Simulation summary

[r2SCAN] In₂Pt (No. 225), Na_Pt defect, site fraction 1/8: density of states N(E) averaged over approximately E_F ± 0.4 eV = 0.383 states/eV per atom
[r2SCAN] Ga₄Zn₃PdBa₂ (No. 115), neutral V_Ga defect (site 1 of 3), periodic cell with 30 atoms: density of states N(E) averaged over approximately E_F ± 0.4 eV = 0.452 states/eV per atom
[TASK] Ti₃NbO₈ (No. 12): density of states N(E) averaged over approximately E_F ± 0.4 eV = 0.498 states/eV per atom
[HSE06] CaNb2Ir2 (I4/mmm): density of states N(E) averaged over approximately E_F ± 0.4 eV = 0.395 states/eV per atom
[r2SCAN] Ti₅Se₃S (No. 8): density of states N(E) averaged over approximately E_F ± 0.4 eV = 0.731 states/eV per atom, enthalpy of mixing ΔH_mix from the I4/m end members Ti₅Se₄ and Ti₅S₄ = 1.987 meV/atom
[HSE06] Hf₃SrN₄ (No. 194), neutral Nᵢ defect, periodic cell with 48 atoms: density of states N(E) averaged over approximately E_F ± 0.4 eV = 0.182 states/eV per atom
[LDA] Mo₃Ti (No. 225): density of states N(E) averaged over approximately E_F ± 0.4 eV = 0.802 states/eV per atom
[HSEsol] Pt₃ZrMg₂ (No. 123), Sc_Zr defect, site fraction 1/4: density of states N(E) averaged over approximately E_F ± 0.4 eV = 0.351 states/eV per atom
[HISS] InTi₃ (No. 123): density of states N(E) averaged over approximately E_F ± 0.4 eV = 0.601 states/eV per atom
[r2SCAN] Pd₉TiMg₂ (No. 123), Sc_Ti defect, site fraction 1/4: density of states N(E) averaged over approximately E_F ± 0.4 eV = 0.800 states/eV per atom
[r2SCAN] YNi3Si3 (I4/mmm), Au substituting for Ni (5-fold site), 1 in 12: density of states N(E) averaged over approximately E_F ± 0.4 eV = 0.348 states/eV per atom
[LDA] In₃Au₂PtY₃ (No. 157), neutral Y_In defect, periodic cell with 27 atoms: density of states N(E) averaged over approximately E_F ± 0.4 eV = 0.547 states/eV per atom
[v2-sregTM] B2 GaCo, Cd_Ga defect, site fraction 1/16: density of states N(E) averaged over approximately E_F ± 0.4 eV = 0.559 states/eV per atom
[HSE06] Al₄CuCo₃ (No. 123), Ga_Al defect (13-fold site), site fraction 1/16: density of states N(E) averaged over approximately E_F ± 0.4 eV = 0.233 states/eV per atom
[LDA] Nb2VIr5 (Amm2): density of states N(E) averaged over approximately E_F ± 0.4 eV = 0.795 states/eV per atom, largest atomic spin magnetic moment = 0.001 μB
[r2SCAN] Rh₄ScLa₂P₃ (No. 115): density of states N(E) averaged over approximately E_F ± 0.4 eV = 0.545 states/eV per atom